Calculated properties

[r2SCAN ΔSCF on HSE06 geometries] amorphous SiO₂ with an amorphous HfO₂ overlayer, O atom (bonded to 2 Si at 1.71 to 1.77 Å and 1 Hf at 2.13 Å; 1.5 Å from the defect's centre; 0.7 Å into the amorphous SiO2 from the interface) at an O vacancy (charge +2; 0.3 Å into the amorphous HfO2 from the interface) in a stack (remark: atoms' shifts narrowly missed their lab check; one small model of the interface; includes a wider rearrangement of the stack; atoms move off their sites): O 1s binding energy shift with respect to the same atom without the defect = 3.45 eV
[HSE06 ΔSCF on r2SCAN geometries] amorphous In-Zn mixed oxide with a molar In-to-Zn ratio of 1:2, O atom (of a hydroxyl; neighbours Zn at 1.99 Å (which has 4 O), Zn at 2.13 Å (4 O), In at 2.29 Å (6 O); H at 0.989 Å; 0.99 Å from the defect) at interstitial H (charge +1; as a hydroxyl; nearest metals Zn at 2.5 Å, Zn at 2.5 Å, In at 2.7 Å, In at 2.9 Å and Zn at 3.1 Å) (remark: a learned potential made the glass; includes a lasting rearrangement of the glass; without the cell's charged background, about 0.2 eV higher per unit of positive charge): E_B(O 1s) − ⟨E_B(O 1s, defect-free film)⟩ = 1.89 eV
[r2SCAN ΔSCF] amorphous InGaZnO_x (In/Ga/Zn molar ratio 1/1/2), O atom (neighbours Ga at 1.85 Å (which has 4 O), Zn at 1.98 Å (3 O), Zn at 2.01 Å (4 O), Zn at 2.29 Å (4 O); 2.66 Å from the defect) at an O vacancy holding one H (charge -1; as H on metal; the missing O was bonded to 1 In and 2 Zn; nearest metals Zn at 1.6 Å, Zn at 1.9 Å, In at 2.0 Å, Zn at 3.0 Å and Zn at 3.1 Å) (remark: not checked against measurements; a learned potential made the glass; it may ionize in a larger cell; metals trap two of the electrons, and in HSE06 such forms are almost never as stable as charge +1; without the cell's charged background, about 0.2 eV higher per unit of positive charge): E_B(O 1s) − ⟨E_B(O 1s, defect-free film)⟩ = -0.09 eV
[r2SCAN ΔSCF on r2SCAN+rVV10 geometries] Ru(0001) surface with a 1/4 ML p(2×2) oxygen adlayer in hcp hollow sites, O atom (in C9H9O3Ru; bonded to C, and to Ru of the surface; one of 2 alike) of the adsorbed product of the step Ru(dmbd)(CO)3 → C9H9O3Ru* + H* (Ru(dmbd)(CO)3 dissociates at a C-H bond of one of the diene's methyls; dmbd = 2,3-dimethylbutadiene), adsorbed at an areal density of 0.99/nm² (remark: not checked against measurements; the product may have lower forms): E_B(O 1s) + φ(adsorbate-free surface) − E_B(O 1s of gaseous Ru(dmbd)(CO)₃, site bonded to C) = -2.98 eV, initial-state part of the O 1s shift (relative to O bonded to C in gaseous Ru(dmbd)(CO)3, after adding the adsorbate-free surface's work function) = -0.02 eV, final-state (screening) part of the O 1s shift (relative to O bonded to C in gaseous Ru(dmbd)(CO)3, after adding the adsorbate-free surface's work function) = -2.96 eV
[RPBE ΔSCF on r2SCAN+rVV10 geometries] pristine NiSi(010) in the Pnma setting with b as the smallest lattice parameter, O atom (in C2F3O; bonded to C, and to Si of the surface) of reacted CF3COOH (split into OH (on Si) and C2F3O (on Ni and Si)), adsorbed at an areal density of 0.89/nm² (remark: not checked against measurements; the thin slab distorts; the surface is metastable, as it has a lower form; other products may be lower): O 1s CLS vs. C-bonded O in gas-phase CF₃COOH (WF of the adsorbate-free surface added) = -3.46 eV
[r2SCAN ΔSCF] amorphous InGaZnO₄ (a-InGaZnO₄), O atom (neighbours Ga at 1.89 Å (which has 4 O), Zn at 1.98 Å (4 O), Zn at 2.07 Å (4 O), In at 2.24 Å (5 O); 3.23 Å from the defect) at an O vacancy (charge +2; the missing O was bonded to 1 In, 1 Ga and 1 Zn; nearest metals Zn at 2.0 Å, Ga at 2.3 Å, In at 2.5 Å, Ga at 3.1 Å and Ga at 3.3 Å) (remark: not checked against measurements; a learned potential made the glass; without the cell's charged background, about 0.2 eV higher per unit of positive charge): E_B(O 1s) − ⟨E_B(O 1s, defect-free film)⟩ = 0.78 eV
[r2SCAN ΔSCF on r2SCAN+rVV10 geometries] bare Si(100), with buckled dimers (p(2×2)), O atom (bonded to C, and to Si of the surface) of intact adsorbed acetone, coverage 0.85 per nm² (remark: not checked against measurements): core-level O 1s binding-energy shift (relative to O bonded to C in gaseous acetone) = -1.85 eV, initial-state part of the O 1s shift (relative to O bonded to C in gaseous acetone) = 0.88 eV, final-state (screening) part of the O 1s shift (relative to O bonded to C in gaseous acetone) = -2.73 eV
[PBEsol ΔSCF on r2SCAN+rVV10 geometries] surface-hydroxylated (0001) α-Al₂O₃ (areal density of bridging OH = 15.3 nm⁻²), O atom (in C2H6AlO3; bonded to 2 O) of the adsorbed product of the step O-AlMe2* + O3 → O-AlMe(CH2-OOOH)* (earlier: AlMe3 monomer binds at O-H and loses Me as CH4), adsorbed at an areal density of 0.73/nm² (remark: not checked against measurements; the product may have lower forms; less sure, as electrons probably drifted into a level that the hole pulls down): core-level O 1s binding-energy shift (relative to O bonded to 2 O in gaseous O3) = -8.94 eV
[PBEsol ΔSCF on HSE06 geometries] HfO₂ film on the Ga-terminated GaAs(001) substrate, O atom (bonded to 4 Hf at 2.08 to 2.31 Å; 2.8 Å into the amorphous HfO2 from the interface) in a stack (remark: atoms' shifts narrowly missed their lab check; one small model of the interface): O 1s CLS vs. mean BE inside a-HfO₂ = 0.18 eV, initial-state ΔBE(O 1s) vs. mean line in the a-HfO₂ interior = 0.25 eV, final-state contribution to the O 1s core-level shift relative to the mean line inside the amorphous HfO₂ = -0.07 eV
[HSE06 ΔSCF on r2SCAN+rVV10 geometries] hydroxylated α-cristobalite SiO₂(101) (single silanols, 4.9 OH/nm²), O atom (in C2H6O2Si; bonded to C and Si; accepting an H bond from O; one of 2 alike) of the adsorbed product of the step O-Si(nPr)(OMe)2* + H → O-Si(OMe)2* + C3H8 (earlier: Si(nPr)(OMe)3 binds at O-H and loses OMe as MeOH), adsorbed at an areal density of 0.61/nm² (remark: not checked against measurements; the product may have lower forms): core-level O 1s binding-energy shift (relative to O bonded to C and Si in gaseous Si(nPr)(OMe)3) = 0.64 eV
[r2SCAN ΔSCF] amorphous In-Zn oxide (In:Zn = 1:1), O atom (neighbours Zn at 2.00 Å (which has 4 O), Zn at 2.02 Å (4 O), Zn at 2.09 Å (4 O), In at 2.20 Å (6 O); 3.44 Å from the defect) at an O vacancy (charge 0; the missing O was bonded to 1 In and 3 Zn; nearest metals In at 1.7 Å, Zn at 1.7 Å, Zn at 1.7 Å, Zn at 2.6 Å and Zn at 3.3 Å) (remark: not checked against measurements; a learned potential made the glass): E_B(O 1s) − ⟨E_B(O 1s, defect-free film)⟩ = 0.16 eV
[PBEsol ΔSCF on HSE06 geometries] SiO₂/strained-Si₀.₇₅Ge₀.₂₅(001) (in-plane lattice constant of Si), O atom (bonded to 2 Si at 1.65 to 1.66 Å with an angle of 149°; 4.1 Å from the defect's centre; 0.2 Å into the Si0.75Ge0.25 from the interface) at interstitial H (charge -1; 0.5 Å into the Si0.75Ge0.25 from the interface) in a stack (remark: atoms' shifts narrowly missed their lab check; one small model of the interface; the alloy is an ordered stand-in): O 1s binding energy shift with respect to the same atom without the defect = -0.28 eV, O 1s chemical shift due to initial-state effects, relative to the same atom in the defect-free system = -0.30 eV, core-hole screening contribution to the O 1s shift with respect to the same atom in the absence of the defect = 0.02 eV
[PBEsol ΔSCF on HSE06 geometries] amorphous In₂O₃ with an amorphous HfO₂ overlayer, O atom (bonded to 3 In at 2.05 to 2.16 Å; 2.5 Å from the defect's centre; 2.7 Å into the amorphous In2O3 from the interface) at an O vacancy with added NH (charge +2; 1.3 Å into the amorphous In2O3 from the interface) in a stack (remark: atoms' shifts narrowly missed their lab check; one small model of the interface; includes a wider rearrangement of the stack): O 1s XPS peak shift toward higher binding energy from the average position inside the amorphous In₂O₃ before the defect is introduced = 0.05 eV, initial-state component of the O 1s binding-energy shift, referenced to the average peak position inside the pristine a-In₂O₃ = 0.03 eV, final-state contribution to the O 1s core-level shift relative to the mean line inside defect-free amorphous In₂O₃ = 0.02 eV
[LAK ΔSCF on r2SCAN geometries] amorphous Ga-Zn mixed oxide with a molar Ga-to-Zn ratio of 5:1, O atom (neighbours Ga at 1.88 Å (which has 4 O), Ga at 1.92 Å (5 O), Zn at 1.93 Å (5 O); 2.4 Å from the defect) at interstitial H (charge -1; as H on metal; nearest metals Ga at 1.7 Å, Ga at 2.0 Å, Ga at 2.5 Å, Zn at 2.9 Å and Ga at 3.1 Å) (remark: not checked against measurements; a learned potential made the glass; usually not the lowest form at this charge; without the cell's charged background, about 0.2 eV higher per unit of positive charge): E_B(O 1s) − ⟨E_B(O 1s, defect-free film)⟩ = -0.98 eV
[PBEsol ΔSCF on HSE06 geometries] SiO2 on diamond(111), O atom (bonded to 2 Si at 1.60 Å with an angle of 153°; 4.9 Å into the amorphous SiO2 from the interface) in a stack (remark: atoms' shifts narrowly missed their lab check; one small model of the interface): O 1s CLS vs. mean BE inside a-SiO₂ = -0.02 eV, initial-state ΔBE(O 1s) vs. mean line in the a-SiO₂ interior = -0.04 eV, final-state contribution to the O 1s core-level shift relative to the mean line inside the amorphous SiO₂ = 0.02 eV
[PBEsol ΔSCF on r2SCAN geometries] ZrHfO₄ in Pc, No. 7, zirconium–oxygen divacancy, polar orthorhombic phase, Hf and Zr in alternate (001) planes, charge -2, on the O site with 2 Zr at 2.04 to 2.16 Å and 1 Hf at 2.13 Å, atom: O with 2 Hf at 2.06 to 2.08 Å and 1 Zr at 2.12 Å, 2.3 Å from the defect (remark: such values missed their lab check): O 1s binding energy shift with respect to the corresponding site in the pristine bulk = -1.07 eV, ΔE_B(O 1s) relative to the perfect-crystal O site average = -0.84 eV
[r2SCAN ΔSCF on HSE06 geometries] SiO₂ (amorphous) on Ga₂O₃(2̄01) (β phase), O atom (bonded to 3 Ga at 1.81 to 1.94 Å; 1.7 Å into the β-Ga2O3 from the interface) in a stack (remark: atoms' shifts narrowly missed their lab check; one small model of the interface): O 1s binding energy shift with respect to the average peak position within the β-Ga₂O₃ = -0.30 eV
[PBEsol ΔSCF on r2SCAN geometries] monoclinic ZrO₂ in P2₁/c, No. 14, magnesium-on-zirconium substitution, charge -2, atom: O with 2 Zr at 2.00 to 2.09 Å and 1 Mg at 2.08 Å, 2.1 Å from the defect (remark: such values missed their lab check): O 1s binding energy shift with respect to the corresponding site in the pristine bulk = -0.79 eV, ΔE_B(O 1s) relative to the perfect-crystal O site average = -1.01 eV
[r2SCAN ΔSCF on HSE06 geometries] SiO₂ on polar-face GaN, O atom (bonded to 1 H at 1.03 Å, 1 Si at 1.65 Å and 1 Ga at 1.94 Å; bonded to the added H; 1.8 Å into the amorphous SiO2 from the interface at the N face (000-1) of GaN) at interstitial H (charge +1; 2.4 Å into the amorphous SiO2 from the interface at the N face (000-1) of GaN) in a stack (remark: atoms' shifts narrowly missed their lab check; one small model of the interface): O 1s XPS peak shift toward higher binding energy from the average position inside the amorphous SiO₂ before the defect is introduced = 1.70 eV
[HSE06 ΔSCF] amorphous Al₂O₃ with an amorphous HfO₂ overlayer, O atom (bonded to 4 Hf at 2.09 to 2.62 Å; 1.1 Å into the amorphous HfO2 from the interface) in a stack (remark: atoms' shifts narrowly missed their lab check; one small model of the interface): O 1s CLS vs. mean BE inside a-HfO₂ = 0.71 eV
[HSE06 ΔSCF on r2SCAN geometries] amorphous In-Ga mixed oxide with a molar In-to-Ga ratio of 2:1, O atom (neighbours In at 2.12 Å (which has 5 O), In at 2.20 Å (6 O), In at 2.31 Å (6 O), In at 2.33 Å (5 O)), melt-quench model no. 1, without defects (remark: not checked against measurements; a learned potential made the glass): E_B(O 1s) − ⟨E_B(O 1s, defect-free film)⟩ = -0.16 eV
[PBEsol ΔSCF on r2SCAN geometries] a-HfO₂ between two Ti₃AlC(001) contacts, O atom (bonded to 2 Hf at 2.00 to 2.03 Å and 1 Ti at 2.00 Å; 2.8 Å from the defect's centre; 2.0 Å into the amorphous HfO2 from the electrode's outer plane) at an O vacancy (1.8 Å into the amorphous HfO2 from the electrode's outer plane) in a stack (remark: atoms' shifts narrowly missed their lab check; one small model of the interface; the stack's own moments are left out; the shift's zero is unsure by a few tenths of an eV): E_B(O 1s) − ⟨E_B⟩(O 1s in defect-free amorphous HfO₂, 3–5.5 Å from the metal) = -0.51 eV, O 1s initial-state BE shift relative to the average for atoms between 3 and 5.5 Å from the metal in pristine amorphous HfO₂ = -0.12 eV, final-state binding-energy shift ΔE_final of O 1s w.r.t. the site average in pristine a-HfO₂ at a distance of 3 to 5.5 Å from the metal = -0.39 eV
[r2SCAN ΔSCF on HSE06 geometries] amorphous SiO₂ with an amorphous Al₂O₃ overlayer, O atom (bonded to 2 Si at 1.60 to 1.61 Å with an angle of 150°; 2.4 Å from the defect's centre; 6.4 Å into the amorphous SiO2 from the interface) at an O vacancy (charge 0; 5.9 Å into the amorphous SiO2 from the interface) in a stack (remark: atoms' shifts narrowly missed their lab check; one small model of the interface; includes this model's interface dipole): O 1s XPS peak shift toward higher binding energy from the average position inside the amorphous Al₂O₃ before the defect is introduced = 0.41 eV
[r2SCAN ΔSCF on HSE06 geometries] structural model 2 of SiO₂ on (001)-oriented Si, O atom (bonded to 2 Si at 1.60 to 1.74 Å with an angle of 120°; 2.3 Å from the defect's centre; 0.6 Å into the amorphous SiO2 from the interface) at interstitial H (charge -1; at the interface) in a stack (remark: atoms' shifts narrowly missed their lab check; one small model of the interface): O 1s binding energy shift with respect to the same atom without the defect = -1.32 eV